First-principles data

At the r2SCAN shifted to the HSE06 gap level, CuCdGaS₃ [Cm] shows a computed blueshift of the absorption onset from the bandgap of 0.12 eV, a direct absorption edge (α = 10 μm⁻¹) of 2.92 eV, a direct contribution to the absorption coefficient at 589 nm of 4.5 per μm and an ideal solar cell efficiency for a 0.5 μm thick absorber with direct absorption only of 28.0 %.
At the r2SCAN+rVV10 level, AgIBr [P1̄] shows an energy offset between the first and second valence bands of 0.36 eV.
At the r2SCAN meta-GGA level, Pb5Zr4TiO15 [P1] shows an average electron effective mass of 2.60 mₑ.
At the r2SCAN meta-GGA level, Cu4CdZnSn2S8 [P-42m] shows an energy offset between the first and second valence bands of 0.00 eV.
At the r2SCAN meta-GGA level, CsAgAlF₆ [Pnma] shows a separation of the two highest valence bands in the VBM spin channel of 0.00 eV.
According to HSE06 hybrid DFT, Rb₄AuO₄ [I4/m] has a computed VBM–CBM gap of 1.02 eV.
According to r2SCAN meta-GGA, YCuSn [Pnma] has an unscreened Drude plasma frequency ħω_p of 2.34 eV, a smallest principal value of unscreened ħω_p of 1.77 eV, a lowest plasmon excitation energy of 13.88 eV, a solar absorptance at zero transmittance of 50 %, a visible light transmission (VLT) through a 10 nm film of 29 % and a hyperbolic bandwidth of 0.00 eV.
At the r2SCAN meta-GGA level, MgZrPt₂ [Fm3̄m] shows a heat of formation of -1.03 eV atom⁻¹.
According to r2SCAN meta-GGA, Y₆NiRu [Pmc2₁] has an absolute value of the nuclear quadrupole coupling constant of ruthenium of 71.7 MHz and a highest ν_NQR(Ru) of 20.2 MHz.
At the GW (G0W0 from r2SCAN) level, Ti₂VO₆ [P4₂/mnm] shows a computed VBM–CBM gap of 1.53 eV.
According to r2SCAN+U, GeMoO₄ [I4₁md] has an average spin moment per Mo atom including induced moments of 2 μB.
According to r2SCAN+rVV10, KCrS3 [Immm] has an average electron effective mass of 5.10 mₑ.
At the r2SCAN meta-GGA level, Ca2(CN2)F2 [P-3m1] shows an average electron effective mass of 0.67 mₑ.
According to r2SCAN meta-GGA, AgMgAsO₄ [I4̄] has an average partial charge on silver by Bader partitioning of 0.68 e, an average partial charge on magnesium by Bader partitioning of 1.76 e, an average partial charge on arsenic by Bader partitioning of 2.83 e and an average partial charge on oxygen by Bader partitioning of -1.32 e.
At the r2SCAN+rVV10 level, PtGeS₄ [P2/m] shows a minimum Ge–S interatomic distance of 2.38 Å and a minimum Pt–S interatomic distance of 2.38 Å.
At the r2SCAN meta-GGA level, KRhZnH6 [P312] shows a zinc electric field gradient (Vzz) of 9.61 ×10²¹ V/m², an asymmetry parameter η of the Zn EFG tensor of 0.00, an absolute value of the nuclear quadrupole coupling constant of zinc of 28.4 MHz, a highest ν_NQR(Zn) of 8.51 MHz, a hydrogen electric field gradient (Vzz) of 1.06 ×10²¹ V/m² and an asymmetry parameter η of the H EFG tensor of 0.44.
At the r2SCAN+rVV10 level, SrAgBi [Pnma] shows a density of states at the Fermi energy of 0.009 per eV per atom.
At the r2SCAN meta-GGA level, CaLa₂NpN₄ [Fmm2] shows a Np-site μ_spin magnitude (incl. SOC) of 2.31 μB and a net spin moment with SOC of 2.84 μB per formula unit.
According to r2SCAN meta-GGA, ZrMoSb₄ [Cm] has a N(EF) including spin-orbit coupling of 0.08 per eV per atom.
According to r2SCAN meta-GGA, Al₂(CN₂)₃ [R3̄c] has a second-order elastic constant C11 of 150 GPa, a second-order elastic constant C12 of 48.8 GPa, a second-order elastic constant C13 of 48.9 GPa, a second-order elastic constant C33 of 579 GPa, a second-order elastic constant C44 of 31.3 GPa and a second-order elastic constant C14 of -1.5 GPa.
According to r2SCAN+U, Rb₂PuAs₂O₆ [P3̄m1] has a heat of formation of -2.18 eV atom⁻¹.
At the r2SCAN meta-GGA level, silver hexafluoroarsenate(V) (AgAsF₆) [P3̄1c] shows a minimum As–F interatomic distance of 1.74 Å and a minimum Ag–F interatomic distance of 2.47 Å.
At the r2SCAN meta-GGA level, Hf₃Rh₂Pd [P4/mmm] shows a density of states at the Fermi energy of 0.78 per eV per atom.
According to r2SCAN meta-GGA, BaPt2InSn [P21/m] has an In 5p PDOS per atom integrated over occupied states of 2.1, an occupied In 5p band center relative to the Fermi level of -3.02 eV, a Sn 5s PDOS per atom integrated over occupied states of 1.5, an occupied Sn 5s band center relative to the Fermi level of -7.67 eV, a Sn 5p PDOS per atom integrated over occupied states of 2.9 and an occupied Sn 5p band center relative to the Fermi level of -3.27 eV.
At the r2SCAN meta-GGA level, Ag₅SbO₄ [C2/m] shows an antimony electric field gradient (Vzz) of -23.1 ×10²¹ V/m², an asymmetry parameter η of the Sb EFG tensor of 0.50, an absolute value of the nuclear quadrupole coupling constant of antimony of 304 MHz and a highest ν_NQR(Sb) of 87.2 MHz.
At the r2SCAN+rVV10 level, KHg₂Cl₅ [Cmcm] shows a heat of formation of -1.13 eV atom⁻¹.
According to r2SCAN meta-GGA, Sc₂MgZr₄ [Cmmm] has a first-neighbor distance r(Mg–Mg) of 3.11 Å, a first-neighbor distance r(Sc–Sc) of 3.11 Å and a first-neighbor distance r(Zr–Zr) of 3.11 Å.
According to r2SCAN+rVV10, CsYBe₂Br₈ [R3̄] has a minimum Be–Br interatomic distance of 2.09 Å, a minimum Y–Br interatomic distance of 2.80 Å and a minimum Cs–Br interatomic distance of 3.80 Å.
At the r2SCAN meta-GGA level, ScNiRuGa [F4̄3m] shows a colour parameter L* of 72, a CIELAB red-green coordinate a* of 4, a CIE 1976 b* coordinate of -2 and a metric chroma C*ab of 4.
According to r2SCAN+SOC, potassium lutetium double phosphate (K₃Lu(PO₄)₂) [P2₁/m] has a magnitude of the valence-band spin splitting of 0.00 meV, a linear-in-k valence-band spin-splitting parameter of 0.00 eV Å, an energy separation of the spin-split conduction bands of 0.00 meV and a linear spin-splitting coefficient of the conduction band of 0.00 eV Å.
According to r2SCAN meta-GGA, FeRh₃Zn₂ [P4/mmm] has a minimum Fe–Rh interatomic distance of 2.57 Å and a minimum Rh–Zn interatomic distance of 2.58 Å.
At the r2SCAN meta-GGA level, Cu₃Se₄ [C2/m] shows an unscreened Drude plasma frequency ħω_p of 3.90 eV, a smallest principal value of unscreened ħω_p of 2.53 eV, a lowest plasmon excitation energy of 19.05 eV, a plasmonic FOM (−Re ε/Im ε) at 633 nm of 0.43, a solar absorptance at zero transmittance of 42 % and a visible light transmission (VLT) through a 10 nm film of 51 %.